amorphous In-Ga-Zn oxide (In:Ga:Zn = 1:1:4), O atom (bonded to 2 In, 1 Ga and 1 Zn; 3.92 Å from the defect) at an O vacancy holding one H (charge -1; as H on metal; the missing O was bonded to 1 Ga and 2 Zn; nearest metals Ga at 1.9 Å, Zn at 2.0 Å, Zn at 2.5 Å, Zn at 3.5 Å and Zn at 3.6 Å)
functional: r²SCAN
remark: such values missed their lab check; a learned potential made the glass; metals trap two of the electrons, and in HSE06 such forms are almost never as stable as charge +1; includes a lasting rearrangement of the glass
quadrupole coupling C_Q of ¹⁷O: 3.24 MHz
field-gradient asymmetry η: 0.55